DFT results

triclinic CeGeS4Tl (#2) by r2SCAN+rVV10 => calculated VBM–CBM gap 0.86 eV
δ-Al3Ni2 (#164) by DFT-r2SCAN => unscreened Drude plasma energy 5.37 eV, lowest unscreened intraband plasma energy over electric-field directions 4.49 eV, lowest bulk plasmon energy 17.48 eV, solar absorptance of an opaque sample 47 %, luminous transmittance T_lum for a 10 nm thin film 33 %, spectral width of the indefinite-permittivity range 0.00 eV
tetragonal Co3In2V (#123) by DFT-r2SCAN => magnitude of CQ(In) 80.8 MHz, highest ν_NQR(In) 13.5 MHz
RuB4 (Pmmn) by DFT-r2SCAN => interband ε2 at 3 eV 9.5, interband ε2 at 5 eV 13
tetragonal CoGa4La2Ru3 (#115) by DFT-r2SCAN => average volume per atom 18.5 Å3/atom
V3S4 (P63/m) by DFT-r2SCAN => ratio of absorption cross-section to particle volume for a small sphere suspended in water at wavelengths of 400 to 700 nm 12 μm²/μm³, ratio of absorption cross-section to particle volume for a small sphere suspended in water at wavelengths of 700 to 1350 nm 5.0 μm²/μm³
orthorhombic CoGaY2 (#38) by DFT-r2SCAN => elastic constant C11 102 GPa, elastic constant C12 56.2 GPa, elastic constant C13 43.1 GPa, elastic constant C22 82.6 GPa, elastic constant C23 48.0 GPa, elastic constant C33 87.5 GPa
monoclinic Ga2La2Rh (#12) by DFT-r2SCAN => free-carrier plasma frequency 2.39 eV, r.m.s. Fermi speed 2.50 ×10⁵ m/s, bulk resistivity × electron mean free path 23.2 ×10⁻¹⁶ Ω m², smallest principal plasma frequency 2.01 eV, maximum Drude plasma frequency 2.82 eV, ρλ product along the best axis 18.2 ×10⁻¹⁶ Ω m²
NdIrSi (P213) by DFT-r2SCAN => ratio of absorption cross-section to particle volume for a small sphere suspended in water at wavelengths of 400 to 700 nm 15 μm²/μm³, ratio of absorption cross-section to particle volume for a small sphere suspended in water at wavelengths of 700 to 1350 nm 4.1 μm²/μm³
orthorhombic F4KNaRb (#36) by DFT-r2SCAN => electron effective mass for density of states calculations 16 mₑ, Nc at 300 K 1.6e+21 cm^-3, valence-band hole effective mass 11 mₑ, hole density-of-states effective mass 15 mₑ, effective density of states in the valence band at 300 K 1.5e+21 cm^-3, spacing between the uppermost valence band and the next one of like spin 0.00 eV
CaMg3Ag (Cmmm) by DFT-r2SCAN => ΔHf -0.16 eV atom⁻¹
orthorhombic B2Ir2LaRh (#65) by DFT-r2SCAN => interband ε2 at 3 eV 15, interband ε2 at 5 eV 9.1